Calculated properties

Hole carriers in ilmenite silver antimonate in R3̄, no. 148 was studied in r2SCAN + SOC (remark: The undoped crystal's own electrons and holes change the coefficient by 10 μV/K or more up to 10¹⁹ per cm³ at 600 K and up to 10²⁰ at 900 K, and the second set's often at heavier doping and lower temperature too. Those values, of which some even have their sign reversed, hang on the gap, and on giving electrons and holes the same relaxation time. r2SCAN usually makes a gap too narrow. HSE06 gives these bands a gap of 1.79 eV), where its S (600 K, doping 1e+18 cm⁻³) equals 71 μV K⁻¹, its S (600 K, doping 1e+19 cm⁻³) equals 605 μV K⁻¹, its S (600 K, doping 1e+20 cm⁻³) equals 425 μV K⁻¹ and its S (600 K, doping 1e+21 cm⁻³) equals 226 μV K⁻¹.

Within r²SCAN, BiCu₂O₂(PO₄) in Pnma, no. 62 is found to have a calculated band gap of 1.3 eV.

Within r2SCAN + SOC, hole carriers in YMoN₃ in Ama2, no. 40 (remark: The undoped crystal's own electrons and holes change the coefficient by 10 μV/K or more up to 10¹⁸ per cm³ at 900 K, and the second set's often at heavier doping and lower temperature too. Those values hang on the gap, and on giving electrons and holes the same relaxation time. r2SCAN usually makes a gap too narrow. HSE06 gives these bands a gap of 1.98 eV) is found to have a maximum PF/τ at 300 K of 33 ×10¹⁰ W/(m K² s), a maximum PF/τ at 600 K of 52 ×10¹⁰ W/(m K² s) and a maximum PF/τ at 900 K of 57 ×10¹⁰ W/(m K² s).

Hole carriers in scandium(III) telluride in P2₁/m, no. 11 was studied in HSE06 + SOC, where its S (600 K, doping 1e+18 cm⁻³) equals 452 μV K⁻¹, its S (600 K, doping 1e+19 cm⁻³) equals 307 μV K⁻¹ and its S (600 K, doping 1e+20 cm⁻³) equals 132 μV K⁻¹.

rhenium trioxide fluoride in P2/c, no. 13 (T/K = 300) was studied in r2SCAN+rVV10, where its cubic force at classical thermal amplitudes (% of harmonic) equals 13, its Γ_4ph as a percentage of Γ_total for heat-carrying phonons equals 15 and its percentage contribution of tunneling to thermal conductivity equals 13.

TmNiSb in F4̄3m, no. 216 was studied in r²SCAN (remark: signs depend on the cell's orientation), where its r41 (electronic contribution) equals 2.96 pm/V.

Within r2SCAN+rVV10, Sr₅N₂Se₂ in C2/m, no. 12 is found to have a mass-specific isochoric heat capacity at 298 K of 0.337 J g⁻¹ K⁻¹.

Within r2SCAN+U, MoO(PO4) in Cc (at 300 K) is found to have an intragranular κ_lat along the a axis (grain size 100 nm) of 4.9 W/mK, a b-axis lattice thermal conductivity of a single 100 nm grain of 2.4 W/mK and a lattice thermal conductivity κL of an individual 100 nm crystallite along the c axis of 4.3 W/mK.

Cs2VF4 in I4/mmm was studied in r2SCAN+U, where its mass-specific isochoric heat capacity at 298 K equals 0.406 J g⁻¹ K⁻¹.

α-cadmium sulphate was studied in r²SCAN, where its mean force-constant self-term for Cd equals 122 N/m, its mean force-constant self-term for S equals 1206 N/m and its mean force-constant self-term for O equals 359 N/m.

Conduction-band electrons in BaHfOS₂ in P4/mmm, no. 123 was studied in r2SCAN + SOC, where its S (300 K, doping 1e+18 cm⁻³) equals -392 μV K⁻¹, its S (300 K, doping 1e+19 cm⁻³) equals -203 μV K⁻¹ and its S (300 K, doping 1e+20 cm⁻³) equals -65 μV K⁻¹.

Within r²SCAN, lithium dihydrogen phosphite in Pna2₁, no. 33 is found to have a one-dimensional rms displacement of Li atoms at 298 K of 0.134 angstrom, a one-dimensional rms displacement of H atoms at 298 K of 0.181 angstrom, a one-dimensional rms displacement of P atoms at 298 K of 0.116 angstrom and a one-dimensional rms displacement of O atoms at 298 K of 0.139 angstrom.